Computed values

1. Mg3Rh2Ga [Fd-3m]: r²SCAN orbital-resolved DOS at EF for Rh 4d (eV⁻¹ per Rh atom) 0.38, orbital-resolved DOS at EF for Ga 4s (eV⁻¹ per Ga atom) 0.10, orbital-resolved DOS at EF for Ga 4p (eV⁻¹ per Ga atom) 0.36
2. PbHg2F8 [I-42m]: r²SCAN E(VB) − E(VB−1) 0.09 eV
3. NaAg2TcF8 [P2/m]: r2SCAN+rVV10 VB1–VB2 splitting in the spin channel of the VBM 0.31 eV
4. stannite-type Cu2FeGeSe4: r²SCAN VB1–VB2 splitting in the spin channel of the VBM 0.01 eV
5. PdIn6Ge2 [P-62m]: r²SCAN NN In–Ge separation 2.83 Å, NN Pd–In separation 2.84 Å
6. Ba2GaBi4 [I4/mmm]: r2SCAN+rVV10 number of 5p electrons per barium atom in filled states 6.0, band center ε_5p − EF of occupied Ba states -13.72 eV, number of 4s electrons per gallium atom in filled states 1.8, band center ε_4s − EF of occupied Ga states -5.55 eV, number of 4p electrons per gallium atom in filled states 1.8, number of 6s electrons per bismuth atom in filled states 1.9
7. Sr4BiPI2 [P2/m]: r2SCAN shifted to the HSE06 gap + spin-orbit coupling zero-frequency electronic refractive index 2.46, ε∞ 6.04, refractive index at 589 nm 2.75, optical birefringence (λ → ∞) 0.047, double refraction for 589 nm light 0.243, direct-transition absorption onset at α = 1 × 10⁴ cm⁻¹ 1.46 eV
8. BaFe2Nb4O14 [P-1]: r2SCAN+U bulk modulus B0 44 GPa
9. MnCoAl5 [P4/mmm]: r²SCAN NN Co–Al separation 2.40 Å, smallest aluminum–aluminum separation d_min 2.62 Å, NN Mn–Al separation 2.75 Å
10. PdPt3Sb2 [C2/m]: r²SCAN unscreened Drude plasma energy 3.66 eV, lowest principal unscreened plasma frequency 2.75 eV, lowest volume plasmon energy Ep 14.35 eV, plasmonic quality factor −ε1/ε2 at 633 nm 0.26, opaque-surface solar absorptance α_sol 39 %, T_lum (film thickness 10 nm) 25 %
11. Cs2Rb2P2O7 [C2/m]: r²SCAN mh* (∥ b) 4.7 m_e, mh at 4° to [100] 5.5 m_e
12. Fe4Sb12Te [Im-3]: r²SCAN total DOS at the Fermi energy calculated with SOC 0.49 per eV per atom
13. LaNi2Rh3 [P6/mmm]: r²SCAN (remark: metallic, and in good metals electrons carry most of the heat) Pugh's ductility index (B/G) 2.39, longitudinal sound velocity 5.30 km/s, transverse wave speed cT 2.75 km/s, average sound velocity 3.07 km/s, θD 363 K, minimum lattice contribution to the thermal conductivity 0.95 W/(m K)
14. Mo6Fe11C5 [C2/m]: r²SCAN C11 333 GPa, C12 161 GPa, C13 147 GPa, C22 377 GPa, C23 120 GPa, C33 333 GPa
15. SrAg4P2 [R-3m]: r²SCAN NN Ag–P separation 2.61 Å, NN Sr–P separation 3.20 Å
16. Na2VSiO4(CO3) [P21/m]: r2SCAN+U mh* (∥ b) 2.1 m_e, mh at 2° to [100] 8.9 m_e
17. Cs3Sc3TiS8 [R-3m]: r2SCAN + spin-orbit coupling SOC-induced valence-band spin splitting 0.00 meV, valence-band linear Rashba/Dresselhaus spin-splitting coefficient 0.00 eV Å, energy separation of the spin-split conduction bands 0.00 meV, conduction-band spin-splitting coefficient α 0.00 eV Å
18. CaYTeSe [R3m]: r2SCAN+rVV10 color coordinate L* 40, CIELAB red-green coordinate a* 3, CIELAB b* -14, CIELAB chroma C* 15
19. La2ZnO2 [I4/mmm]: r²SCAN C11 114 GPa, C12 42.7 GPa, C13 34.1 GPa, C33 76.7 GPa, C44 8.8 GPa, C66 56.6 GPa
20. La2CoF8 [C2/m]: r2SCAN+U shifted to the HSE06 gap direct-transition absorption onset at α = 1 × 10⁴ cm⁻¹ 5.99 eV, computed absorption threshold measured from the band-gap energy 0.96 eV, direct-transition absorption onset at α = 10 × 10⁴ cm⁻¹ 8.61 eV, direct optical absorption coefficient α at λ = 589 nm 0.00 per μm, photovoltaic efficiency limit of a 0.5 μm film from direct optical transitions 0.0 %
21. Pd2ZrSn [P63/mmc]: r²SCAN plasma frequency ωp 3.82 eV, r.m.s. Fermi speed 3.89 ×10⁵ m/s, λ × ρ0 15.2 ×10⁻¹⁶ Ω m², minimum unscreened plasma frequency 2.67 eV, plasma frequency along the direction where it is highest 4.29 eV, ρλ along the most favorable axis 13.3 ×10⁻¹⁶ Ω m²
22. SrNiCr2O8 [R-3]: r2SCAN+U electric field gradient (EFG) Vzz at strontium nuclei -0.123 ×10²¹ V/m², EFG asymmetry parameter η at the Sr site 0.00, magnitude of the Sr quadrupole coupling constant 0.910 MHz, highest pure quadrupole resonance frequency of strontium 0.152 MHz, electric field gradient (EFG) Vzz at nickel nuclei 0.069 ×10²¹ V/m², EFG asymmetry parameter η at the Ni site 0.00
23. Hf3Mo2Pt [P-3m1]: r²SCAN spectral width of the indefinite-permittivity range 0.00 eV, mean imaginary part of the interband dielectric function from 800 to 2500 nm 45
24. Sc3Au2Sn [Cmmm]: r²SCAN formation energy per atom -0.75 eV/atom
25. Ba2Pd5Bi3 [Ibam]: r2SCAN+rVV10 orbital-resolved DOS at EF for Ba 5d (eV⁻¹ per Ba atom) 0.56, orbital-resolved DOS at EF for Pd 4d (eV⁻¹ per Pd atom) 0.41, orbital-resolved DOS at EF for Bi 6s (eV⁻¹ per Bi atom) 0.044, orbital-resolved DOS at EF for Bi 6p (eV⁻¹ per Bi atom) 0.86
26. Y2Be2FeSi2O10 [P21/c]: r2SCAN+U electric field gradient (EFG) Vzz at yttrium nuclei 7.44 ×10²¹ V/m², EFG asymmetry parameter η at the Y site 0.57, electric field gradient (EFG) Vzz at beryllium nuclei -0.30 ×10²¹ V/m², EFG asymmetry parameter η at the Be site 0.05, magnitude of the Be quadrupole coupling constant 0.386 MHz, highest pure quadrupole resonance frequency of beryllium 0.193 MHz
27. Hg2(H4TeO6)(H6TeO6)·2H2O [P-1]: r2SCAN+rVV10 mean atoms-in-molecules (AIM) charge on Hg 0.66 e, mean atoms-in-molecules (AIM) charge on H 0.64 e, mean atoms-in-molecules (AIM) charge on Te 3.47 e, mean atoms-in-molecules (AIM) charge on O -1.23 e
28. NpPo [R-3m]: r2SCAN+rVV10 volume per atom 33.5 A^3/atom
29. Hf4SnSi [P4/mcc]: r²SCAN mean imaginary part of the interband dielectric function from 800 to 2500 nm 27
30. NbCoRhZn [F-43m]: r²SCAN volume per atom 13.9 A^3/atom
31. BiRh2Te3 [P-3m1]: r2SCAN+rVV10 DOS at the Fermi level 0.19 per eV per atom
32. Na2CeCuCl8 [P-1]: r2SCAN+rVV10 DOS effective mass md* of the conduction band 37 m_e, electron effective density of states (Nc) at room temperature 5.7e+21 per cm³, E(next same-spin CB) − E(lowest CB) 0.01 eV, effective hole mass 15 m_e, valence band DOS mass 9.6 m_e, effective valence band density of states (300 K) 7.5e+20 per cm³